| Formula | Space group | Functional | Remark | Formation energy [eV/atom] | experimental value |
|---|---|---|---|---|---|
| Mg4O5S3 | R3 | r2SCAN+D3(BJ)-ATM | - | -1.6 | - |
| CrPbS2 | R-3m | r²SCAN | - | -0.8 | - |
| AgSbSe | Pnma | HSE06 | doubtful: it includes the strain energy of another functional's geometry | -0.2 | - |
| Al4V2Y | I4/mmm | HSE06 | doubtful: it includes the strain energy of another functional's geometry | -0.4 | - |
| LaMoN3 | Cmcm | r2SCAN+SOC | - | -1.0 | - |
| Gd2Ni2Sn | Immm | PBEsol | - | -0.6 | - |
| AlAuO2 | Pna21 | r²SCAN | - | -1.9 | - |
| La2Si | Cmcm | HSE06 | doubtful: it includes the strain energy of another functional's geometry | -0.6 | - |
| CuMgRhY | F-43m | PET-OMat-S (machine-learned potential) | - | -0.4 | - |
| AlBiO6Sr2 | I4/m | r²SCAN | - | -2.5 | - |
| ordered Cs2Mo0.5W0.5O2S2 | C2 | HSE06 | - | -1.6 | - |
| CsInS2 | I-4m2 | r²SCAN | - | -1.1 | - |
| CaGaInS4 | P4/nbm | r²SCAN | - | -1.2 | - |
| B2 CoGa | Pm-3m | LAK | - | 0.0 | formation enthalpy = -71 kJ/mol, or -0.37 eV/atom (B2) |
| Be2Zn3Se5 | R3m | PBEsol | - | -0.7 | - |
| ordered Ti0.5Zr0.5Se0.5Te1.5 | P3m1 | LDA | - | -0.8 | - |
| Na2PdPtP2S8 | Fmmm | LDA | doubtful: it includes the strain energy of another functional's geometry | -0.6 | - |
| AgTeF6 | Fm-3m | HSE06 | doubtful: it includes the strain energy of another functional's geometry | -1.8 | - |
| AcLuNa2Te4 | P2/m | HSE06 | - | -1.5 | - |
| Au2RhTa | P4/mmm | HSE06 | doubtful: it includes the strain energy of another functional's geometry | 0.0 | - |
| AgAl5Ti | P4/mmm | HSE06 | - | -0.1 | - |
| Pb3S2Se | P-3m1 | revTPSS | - | -0.5 | - |
| Ta2Nb2AsP3 | Cm | SOGGA | - | -1.0 | - |
| AgCuGeHgSe4 | I-4 | HSE06 | doubtful: it includes the strain energy of another functional's geometry | -0.3 | - |
| Co5MnPd2 | I4/mmm | MS-B86bl | doubtful: it includes the strain energy of another functional's geometry | -0.1 | - |
| Ta3Ni | P4/mmm | HSE06 | - | 0.0 | - |
| AuSnY | P63mc | MACE-MPA-0 (machine-learned potential) | - | -0.8 | - |
| NbO3Sr | R-3c | PBEsol | - | -3.0 | - |
| Ti2Si | P4/nmm | HSE06 | doubtful: it includes the strain energy of another functional's geometry | -0.7 | - |
| CuNbRu2Ta2 | P4mm | PBEsol | - | -0.1 | - |
| Lu4S | R-3m | optB88-vdW | doubtful: the cell isn't fully relaxed | -0.8 | - |
| Al8P4As3Sb | P3m1 | PET-MAD-S 1.6+D3(BJ) (machine-learned potential) | - | -0.6 | - |